First-principles data

bare Ir(111), Cl atom (in Cl2In; bonded to In, and to Ir of the surface) of reacted InCl3 (split into Cl2In (on Ir) and Cl (on Ir)), coverage 0.98 per nm²
functional: r²SCAN+rVV10
remark: other products may be lower
bonded Cl–In distance: 2.65 Å
bond length between adsorbate Cl and surface Ir: 2.42 Å
height relative to the topmost heavy atom of the surface before adsorption: 2.5 Å

aqueous Ge-O scission with HF as the etching species (Ge(OH)3-OSiH3 cluster for SiGe oxide), plus 3 explicit H2O, etchant conc. 1 M, proceeding associatively
functional: ωB97M-V/SMD//B3LYP-D4
remark: this method missed its lab check
electronic energy ΔE of the product complex referenced to the free reactants: -38.6 kJ/mol

[ScCl(OH)(H2O)4]⁺(aq), singlet with an octahedral ligand arrangement
functional: B3LYP-D4/C-PCM with 12 explicit outer waters
average bond distance r(Sc–Cl): 2.467 Å
average Sc–O distance to the hydroxo ligands: 1.975 Å
average Sc–O_w bond distance: 2.196 Å
number of solute–H···OH₂ hydrogen bonds to the outer waters: 8
n_HB accepted from outer-shell waters: 5

polar orthorhombic (Pca21) HfO2 with Y on 12.5% of the cation sites and Nb on 12.5% of the cation sites, stress-free, one quasi-random Hf24Y4Nb4O64 cell, uniform polarization reversal through the tetragonal structure
functional: DFT-r2SCAN
remark: the same calculation in r2SCAN+rVV10 missed its lab check; real films switch at far lower fields
intrinsic coercive field from the maximum slope of the switching path, forward: 9.7 MV/cm
intrinsic coercive field from the maximum slope of the switching path, backward: 12.2 MV/cm

the gas-phase ion-pair formation e⁻ + Ti(vinyl)4 → Ti(vinyl)3⁺ + C2H3⁻ + e⁻
functional: PBE0-D3(BJ)//ωB97X-D3(BJ)
remark: not checked against measurements
thermochemical threshold E_th(0 K): 8.18 eV

monolayer α-In2Se3 (tetrahedral side up) sliding over monolayer α-In2Se3 (tetrahedral side down) from the AbBcA BaCcB to the AbBcA CbAaC configuration, +1% equibiaxial strain, bottom-up stacking notation, uppercase anions
functional: rev-vdW-DF2
remark: not checked against measurements; sensitive to the choice of valence shells
interlayer BE: 17.36 meV/Å²
interlayer shear strength: 372 MPa

wurtzite AlN with Y on 16.7% of the cation sites, stress-free, one quasi-random Al40Y8N48 cell
functional: DFT-r2SCAN
remark: the same calculation in r2SCAN+rVV10 missed its lab check
high-frequency relative permittivity ε_∞ perpendicular to c: 4.70
extraordinary component of the high-frequency dielectric tensor, E ∥ c: 4.83

InAl7N8 (Cm, No. 8), C interstitial defect (C_i), atomically ordered alloy
functional: DFT-r2SCAN
nearest-neighbour C–N distance, charge state +4: 1.38 Å
nearest-neighbour C–N distance, charge state +2: 1.18 Å
nearest-neighbour C–N distance, charge state +1: 1.25 Å
nearest-neighbour C–N distance, charge state 0: 1.32 Å
nearest-neighbour C–N distance, charge state -1: 1.39 Å
nearest-neighbour C–N distance, charge state -2: 1.55 Å